At the BEEF-vdW on rescaled rev-vdW-DF2 geometries level, Zr-substituted IrSi(011) (Si-terminated, one Si → Zr, site depth 2.7 Å) (b < a < c setting) (remark: the same calculation in rev-vdW-DF2 missed its lab check on pure metals; a whole plane shifted sideways, so it may depend on the slab's size) shows a substitutional energy of Zr at the Si site (μ_Zr and μ_Si from the pure solids) of 0.08 eV.
According to HSE06 ΔSCF on r2SCAN+rVV10 geometries, an O atom (in C4H13MoN2O; bonded to H and Mo; accepting 2 H bonds from O) of the adsorbed product of the step O-Mo(NMe2)3* + H2O → O-Mo(NMe2)2(OH)* + HNMe2 (earlier: Mo(NMe2)4 binds at O-H and loses NMe2 as HNMe2) on α-cristobalite SiO2(101) with 4.9 single silanols per nm² (coverage 0.61 per nm²) (remark: not checked against measurements; not fully relaxed in its magnetic state; the product may have lower forms) has an O 1s binding energy shift relative to O bonded to 2 H in gas-phase H$_2$O of -2.37 eV.